Computed values

When niobium phosphide (NbP) (space group P6<sub>3</sub>/mmc, No. 194) is calculated with DFT (PBE), the DOS within ~0.2 eV of E<sub>F</sub> is 0.439 states/eV per atom.
We ran DFT (PBE) on In<sub>2</sub>NAs (space group Pmn2<sub>1</sub>, No. 31) (cell parameters taken from In<sub>2</sub>NSb) and found that its DOS within ~0.2 eV of E<sub>F</sub> is 0.314 states/eV per atom.